DFT results

monoclinic HfO$_2$ (P2$_1$/c), Te$_{O}$, O site type: 3 × Hf at mean 2.08 Å, spin polarization 1 μB at q = +1 and 0 μB at q = 0 by DD-r2SCAN (remark: it has rearranged away from the named sites; one charge is never the lowest (negative U); such barriers missed their lab check, and real ones can be far lower) -> non-radiative electron-capture barrier by Marcus theory, starting from charge state +1 1.35 eV